First-principles data

Formula & Space group & Functional & B$_0$ [GPa] \\
\hline
orthorhombic Ga$_3$PtBa & Cmcm & r2SCAN+rVV10 & 72 \\
orthorhombic V$_3$NaO$_7$ & Pnma & r2SCAN+U & 45 \\
orthorhombic Al$_2$Pt$_3$Ir & Pmma & DFT (r2SCAN) & 244 \\
monoclinic Sn$_2$AgCoSc$_2$ & P2$_1$/m & r2SCAN+rVV10 & 92 \\